* vertical WSSe/SnS2 heterostructure of monolayers: r2SCAN+rVV10 with HSE06 band edges (remark: this method failed a lab check: barrier for holes) hole barrier from SnS2 into WSSe -2.11 eV
* TiSi on amorphous ZrO2: r2SCAN with HSE06 band edges (remark: a learned potential made the glass; doubtful) Schottky barrier height for holes 4.02 eV
* Pm-3m MgAu(110) on R-3c IrF3(10-11): r2SCAN+rVV10 with HSE06 band edges (remark: this method failed a lab check: a barrier's change between two metals on one substrate) Schottky barrier height for electrons 1.57 eV, Schottky barrier height for holes 1.66 eV
* cubic Rb2PbCl6(111) covered by hexagonal C(0001): r2SCAN+rVV10 (remark: this method failed a lab check: work of separation) work of separation 0.314 J/m²
* Ti5CN4 (R-3m): r2SCAN magnetization M 0.00 μB per atom
* orthorhombic inverse perovskite Sr3SiO(100) covered by face-centered cubic Pt(111): r2SCAN+rVV10 closest atomic contact across the interface 2.31 Å, interfacial dipole shift 3.73 eV
* orthorhombic SrZnO2(001) on a cubic Si(111) substrate: r2SCAN+rVV10 with HSE06 band edges hole barrier from SrZnO2 into Si -3.05 eV, electron barrier from Si into SrZnO2 -0.313 eV
* Fm-3m Rh(100) on I4/mmm Sr3Ti2O7(001): r2SCAN+rVV10 with HSE06 band edges (remark: this method failed a lab check: a barrier's change between two metals on one substrate) Schottky barrier height for electrons 0.661 eV, Schottky barrier height for holes 2.79 eV